Simulation summary

At the r2SCAN+SOC level, Cl incorporated on the Te sublattice in CuSbTe in No. 198 (1 out of 8) (remark: doubtful: it includes the strain energy of another functional's geometry) shows a substitution energy of -0.44 eV.

At the r2SCAN+SOC level, Bi substituting for Si (9-fold site) in LaPd6Si4 in P-6m2 (1 in 12) shows a near-Fermi-level density of states (DOS, window half-width ≈ 0.4 eV) of 0.431 states/eV per atom.

At the DFT-PBEsol level, a thin film exposing the (0001) face of Pt3Au2 (thickness ≈ 12 Å, indexed as {111} in the underlying cubic cell, Cu substituted for the outermost Pt) shows a mean NN distance of 2.667 Å.

At the WC level, a neutral O interstitial in Hf5Si4 in P-31m (54-atom cell) shows a near-Fermi-level density of states (DOS, window half-width ≈ 0.4 eV) of 0.446 states/eV per atom.

At the hybrid DFT (HSE06) level, a thin film exposing the (001) face of MoIr2 (t_film ≈ 11 Å, surface ∥ parent {0001}_hex, Rh replacing the outermost Ir) shows a workfunction of 4.73 eV.

At the HISS level, a 2D sheet of neptunyl fluoride in No. 166 (3-layer) shows a harmonic average of the effective mass of holes over crystal directions of 4.492 m_e and a largest on-site spin moment of 0.822 μ_B.

According to BEEF-vdW, the (101) surface of Hf4CuGa in P4/mcc (6.1 Å film) (remark: doubtful: it includes the strain energy of another functional's geometry) has a specific surface energy of 1.88 J/m^2.

At the DFT (LDA) level, the neutral Br vacancy (site 1 of 6) in RbAg3Br6 in No. 1 (30-atom supercell) (remark: doubtful: the moment doesn't fit the electron count, so bands are partly filled on this k-mesh) shows a total spin moment per cell of 0.856 μ_B and a largest on-site spin moment of 0.192 μ_B.

According to DFT (r2SCAN), Pd incorporated on the Pt sublattice (next to 4 Mo and 8 W) in ordered W1.5Mo1.5Pt in No. 99 (1 out of 8) has a substitution energy of 0.92 eV.

According to DFT (r2SCAN), a neutral Ga vacancy (5-fold site) in Ba2AuGa3Ge4 in P-4m2 (40-atom cell, from the pure elements) has a defect formation energy of 1.10 eV.

At the DFT (r2SCAN) level, Ti incorporated on the In sublattice (site 1 of 4) in In4Al3PAs6 in No. 160 (1 out of 12) shows a substitution energy of 0.07 eV.

According to hybrid DFT (HSE06), a (1 0 0)-oriented surface of Rb3NiO2 in No. 136 (d_slab = 12.5 Å) (remark: doubtful) has an EA of 1.03 eV.

According to vdW-DF-cx, InHS in No. 2 has a computed largest eigenvalue gap in the neighborhood of the Fermi level of 1.363 eV and a computed gap between the highest occupied and lowest unoccupied levels of 1.363 eV.

According to DFT (r2SCAN), K2Na3AuO4 in No. 12 has a lattice constant a of 5.753 Å, a length of lattice vector b of 10.55 Å and a c lattice constant of 5.901 Å.

At the DFT (LDA) level, a thin film exposing the (010) face of Sc3Ta2NbC6 (thickness ≈ 14 Å, indexed as {11-20} in the underlying hexagonal cell, Zr substituted for the outermost Sc) shows a near-Fermi-level density of states (DOS, window half-width ≈ 0.2 eV) of 0.302 states/eV per atom.

According to DFT-PBEsol, a (11-20)-oriented surface of Cd2HgSSe2 in No. 156 (d_slab = 10.6 Å) has a computed smallest direct gap of 0.945 eV.

According to DFT (LDA), the (110) surface of Cs2Zn2STe2 in C2/m (8.2 Å film) has a computed smallest direct gap of 2.005 eV.

At the PET-MAD-S 1.6 (machine-learned potential) level, a (1 0 0)-oriented surface of CaAl2Te4 in No. 97 (d_slab = 16.0 Å) shows a specific surface energy of 0.13 J/m^2.

According to r2SCAN+SOC, BaPdZn2 in No. 63 (remark: doubtful: it includes the strain energy of another functional's geometry) has an E_f of -0.47 eV per atom.

According to DFT-PBEsol, a neutral Sb self-interstitial in Al3AsSb2 in No. 186 (48 atoms per supercell, pure elements as reference) (remark: doubtful) has a defect formation energy of 2.47 eV.

According to rev-vdW-DF2, InGa2S2Se in Cm has a V/N of 24.9 Å³ per atom.

According to DFT-PBEsol, Sc6Ga2N in No. 225 has a near-Fermi-level density of states (DOS, window half-width ≈ 0.2 eV) of 0.806 states/eV per atom, an isotropic shear modulus μ (Hill approximation) of 58.95 GPa, a modulus of elasticity (Hill average) of 143.8 GPa, a c11 of 148.6 GPa, a c12 of 53.96 GPa and a c44 of 68.29 GPa.

According to DFT-PBEsol, Ca4GeTe2S3 in C2 has an E_onset (α = 10 μm⁻¹) of 2.598 eV, a reflectivity at 589 nm of 29.18 %, a n at 589 nm of 3.349, an imaginary refractive index (589 nm) of 0.047, a n at 193 nm of 1.641 and an imaginary refractive index (193 nm) of 1.926.

According to optPBE-vdW, the (110) surface of Co2PtCu2 in Immm (4.2 Å film) (remark: doubtful: it includes the strain energy of another functional's geometry) has a specific surface energy of 1.61 J/m^2.

According to vdW-DF-cx, a (0 0 1)-oriented surface of VSnS4 in No. 14 (d_slab = 9.3 Å) has a near-Fermi-level density of states (DOS, window half-width ≈ 0.2 eV) of 0.377 states/eV per atom, a spin polarisation of the electronic states near the Fermi level of 14.71 % and a largest on-site spin moment of 1.654 μ_B.

According to DFT (r2SCAN), a (1 0 0)-oriented surface of stishovite (silica) in No. 136 (d_slab = 6.3 Å) has a mean NN distance of 1.721 Å, an extent of the slab's atomic coordinates along the surface normal of 5.953 Å and a shortest interatomic distance of 1.683 Å.

At the DFT (r2SCAN) level, Zn substituting for Al (12-fold site) in ScMn4Al8 in C2/m (1 in 16) shows a substitution energy of 0.70 eV.

According to DFT (r2SCAN), Si incorporated on the P sublattice (site 4 of 7) in In3Ga4P7 in No. 160 (14.3% Si-doped) has a lattice constant a of 4.000 Å, a c lattice constant of 69.32 Å, an average of the 4 shortest interatomic distances from the doping site of 2.450 Å and a lattice volume change on a per-atom basis of 1.229 %.

According to optPBE-vdW, Hg incorporated on the In sublattice in HfCoPtIn in No. 160 (1 out of 8) (remark: doubtful: it includes the strain energy of another functional's geometry) has a substitution energy of 0.86 eV.

At the rVV10 level, the neutral In vacancy (site 3 of 4) in In4Ga2Se5S in No. 156 (36 atoms per supercell, pure elements as reference) (remark: doubtful) shows a defect formation energy of 2.41 eV.

According to DFT-PBEsol, a (1 1 0)-oriented surface of SrMgLaIn in No. 216 (d_slab = 8.4 Å) has a near-Fermi-level density of states (DOS, window half-width ≈ 0.2 eV) of 0.870 states/eV per atom.

According to DFT-PBEsol, Cs2HfBrCl4I in I4mm has a V/N of 33.9 Å³ per atom.